First-principles data

P42/nmc ZrO2 containing 3.12 cation% Al, 3.12 cation% Ga and compensating vacancies on 1.56% of O sites, zero pressure, one Zr30AlGaO63 SQS; HSE06 on r²SCAN+rVV10 geometries (remark: the same calculation in r2SCAN+rVV10 missed its lab check); energy relative to the polar Pca21 phase -0.7 meV per formula unit
Ru(0001), with a quarter layer of O in hcp hollows (2×2), C atom (in C9H15Pt; bonded to 3 C and Pt, and to Ru of the surface) of the adsorbed product of the step Pt(MeCp)Me3 → C9H15Pt* + H* (Pt(MeCp)Me3 dissociates at a C-H bond of the ring's methyl), coverage 0.99 per nm²; RPBE ΔSCF on r²SCAN+rVV10 geometries (remark: not checked against measurements; the product may have lower forms); core-level C 1s binding-energy shift (relative to C bonded to 3 C and Pt in gaseous Pt(MeCp)Me3, after adding the adsorbate-free surface's work function) -0.61 eV
hydroxylated bixbyite In2O3(111), with 3.4 bridging OH per nm², reaction O-H* + In(acac)3 → O-In(acac)2* + Hacac (first ligand exchange), 1.78 nm² cell; r²SCAN+rVV10; length of the new In-O bond in the product 2.00 Å
V_O defect in amorphous In-Ga oxide, In/Ga = 3/1, O-In2Ga1 sites, averaged; DFT-r2SCAN (remark: a learned potential made the glass; not checked against measurements); energy relative to the average O site (charge +2) 0.06 eV
Si monovacancy near the SiO2/Si(001) interface (model 3), 4-fold Si-coordinated site in Si, 8.8 Å away from interface 2, E_F = E_V(Si), μ from elemental Si; DFT-r2SCAN (remark: one site in one model; the defect moves or rebonds away from this site; not checked against measurements); formation energy (charge -1) 4.28 eV
tantalum nitride (space group P-6m2), dissolved Cu, element-rich limits at μ_i = μ_i(pure element) or where a vacancy formation energy reaches zero, other compounds neglected; PBEsol on r²SCAN geometries (remark: the same calculation in r2SCAN missed its lab check); equilibrium activation energy of diffusion by Ta vacancies, from its most stable site (Ta-rich) 6.22 eV; equilibrium activation energy of diffusion by Ta vacancies, from its most stable site (N-rich) 3.55 eV
c-silicon, substitutional gold impurity, most favourable atomic arrangement for each defect charge; DD-r²SCAN (remark: the spin is unsure); lowest principal value of the elastic dipole (positive if it expands the crystal) (charge -1, Fermi level at the valence band top) -8.0 eV; middle principal value of the elastic dipole (positive if it expands the crystal) (charge -1, Fermi level at the valence band top) 5.9 eV; highest principal value of the elastic dipole (positive if it expands the crystal) (charge -1, Fermi level at the valence band top) 5.9 eV
CH2CCCCH2* on Co/Si-terminated CoSi2(110); detailed balance with unit sticking on RPBE//rev-vdW-DF2 (remark: the same calculation in rev-vdW-DF2 missed its lab check on binding energies); log10 of the desorption rate constant in s⁻¹ (200 °C) 0.5; log10 of the desorption rate constant in s⁻¹ (300 °C) 3.9; log10 of the desorption rate constant in s⁻¹ (400 °C) 6.2
clean (001) face of TiSi2 in the C54 structure, surface Ti atom (bonded to 8 Si, and to O of the adsorbate; 0.1 Å above the adsorbate-free surface's top heavy atom; one of 2 alike) beside intact adsorbed MoO2Cl2, coverage 0.64 × 10¹⁴ cm⁻²; RPBE ΔSCF on r²SCAN+rVV10 geometries (remark: its lab check passed, but had no case like this; the thin slab distorts; the surface is metastable, as it has a lower form; partly dissociated, with a bond stretched by over 18%; its calibration, in a metal, may not carry over; at best metastable, as a reacted form is lower); core-level Ti 2p3/2 binding energy (from the Fermi level, calibrated to one measured line) 454.15 eV
tetragonal (P42/nmc) Hf0.5Zr0.5O2, clamped to the polar phase's (111) plane at +1% biaxial strain, in its own lowest orientation, one quasi-random Hf16Zr16O64 cell; r²SCAN+rVV10 (remark: not checked against measurements); shortest edge of the pseudocubic cell 5.077 Å; middle edge of the pseudocubic cell 5.078 Å; longest edge of the pseudocubic cell 5.212 Å
monoclinic hafnium oxide (space group P2_1/c), bromine replacing oxygen, 3-coordinate O site, mean O–Hf bond length 2.08 Å, spin-only moments 1 μB (charge +4) and 0 μB (charge +3); DFT-r2SCAN (remark: it has rearranged away from the named sites; one charge is never the lowest (negative U); one charge would lose its carrier to a band; the host also self-traps holes; such barriers missed their lab check, and real ones can be far lower); classical capture barrier from the configuration-coordinate curves (hole capture at charge +3) 0.57 eV
amorphous Ta2O5 with 4.7 OH per nm², reaction O-[C3H9Si]* + Ru(EtCp)2 → O-Ru(EtCp)* + [C3H9Si]EtCp (Ru(EtCp)2 = bis(ethylcyclopentadienyl)ruthenium) at a full inhibitor layer of (dimethylamino)trimethylsilane (bound by SiMe3(NMe2) + H* → SiC3H9* + C2H7N; 3.9 per nm²), less one molecule per cell,, 1.27 nm² cell; ωB97M-V//r²SCAN+rVV10 (remark: not checked against measurements; a higher saddle may lie on the way; from a constrained structure, not a true saddle; one patch of a glass that a learned potential made; the slab has a lower form); transition-state energy (relative to the separated reactants) 2.29 eV
4-monolayer MoS2 film stacked AbA, CaC, BcB, CbC from bottom to top, stacking listed bottom to top, anions in uppercase; r²SCAN+rVV10 (remark: not checked against measurements); valence band maximum relative to the vacuum above (at Γ) -5.499 eV; share of the valence band maximum on layer 1 from the bottom 19 %; share of the valence band maximum on layer 2 from the bottom 49 %; share of the valence band maximum on layer 3 from the bottom 28 %; share of the valence band maximum on layer 4 from the bottom 5 %; conduction band minimum relative to the vacuum above (at K) -4.387 eV
the reaction Ir(CH2CHCH2)(CH2CCH2)* → Ir(CH2CHCH2)* + CH2CCH2* on Ir(111); harmonic transition-state theory on r²SCAN+rVV10//rev-vdW-DF2 (remark: the same calculation in rev-vdW-DF2 missed its lab check on barriers); log10 of the forward rate constant in s⁻¹ (200 °C) 9.8; log10 of the forward rate constant in s⁻¹ (300 °C) 10.4; log10 of the forward rate constant in s⁻¹ (400 °C) 10.9; log10 of the backward rate constant in s⁻¹ (300 °C, per site at unit coverages) 9.7
OH-terminated amorphous Al2O3 (7.2 OH nm⁻²), reaction O-H* + Ru(chd)(CO)3 → O-Ru(CO)3(chd·H)* (Ru(chd)(CO)3 = tricarbonyl(1,3-cyclohexadiene)ruthenium), slab cell with a surface area of 1.11 nm²; rev-vdW-DF2//r²SCAN+rVV10 (remark: not checked against measurements; one patch of a glass that a learned potential made; the slab has a lower form); reaction energy (from the separated reactants to the adsorbed products) 0.31 eV
COH* on Al/Ir-terminated IrAl(110); rev-vdW-DF2; net Bader charge on the adsorbate -0.29 e; work function change on adsorption (one adsorbate per 1.02 nm²) -0.45 eV; highest harmonic wavenumber of the adsorbate 3511 cm-1